Computed values

Task: estimate the r²SCAN result for Al3 C3 Mo4 Sc2 in No. 63.
Answer: modulus of elasticity in shear 101 GPa, Young's modulus (Y) 252 GPa, ν 0.25, theoretical density 5.77 g/cm3, hydrostatic bulk modulus 168 GPa and universal elastic anisotropy index 0.06

Q: What does r²SCAN give for H7 Li1 Mg2 Os1 in No. 194?
A: The E_form is -0.41 eV per atom.